First-principles data

triclinic NiAg<sub>2</sub>Cu<sub>2</sub>Ir<sub>2</sub> [P1], ordered P1 structure with 68% unlike-atom pairs; DFT-HSE06; DOS within ~0.4 eV of E<sub>F</sub>: 0.551 states/eV per atom